Calculated properties

AlFe₂W (Fm3̄m)
functional: GGA-PBE
remark: not the ground state
magnetic moment per atom: 0.22 μB per atom

Li₃PS₄ (I4̄2m)
functional: GGA-PBE
volume: 20.0 Å3/atom